First-principles data

Calculations on tantalum nickel hydride (TaNiH2) [Cmcm] with r2SCAN meta-GGA yield a V/N of 8 A^3/atom.